formula  symmetry  theory  elastic shear modulus [GPa]  Young's modulus of elasticity [GPa]
ScMoB3  I4_1/amd  r2SCAN meta-GGA  224  518